{"compound": "ClF2In", "space_group": "P4_2/mnm", "method": "r2SCAN+rVV10", "net magnetization [μ_B/atom]": 0.0}
{"compound": "FePd4", "space_group": "P4/mmm", "method": "r2SCAN", "net magnetization [μ_B/atom]": 0.9}
{"compound": "Ag3Pd6Te", "space_group": "P2_1/m", "method": "r2SCAN", "mass per unit volume [g/cm³]": 11.02, "energy relative to the most stable decomposition products [meV atom⁻¹]": 8, "atomization energy per atom [eV atom⁻¹]": 3.70, "electronic density of states at the Fermi level N(E_F) [per eV per atom]": 0.40}
{"compound": "GeIn2Se", "space_group": "I-42d", "system": "temperature: 300, doping: 20", "method": "a constant relaxation time in r2SCAN with spin-orbit coupling", "CRTA Seebeck coefficient α at a p-type carrier density of 10²⁰ cm⁻³ and 300 K [uV/K]": 185}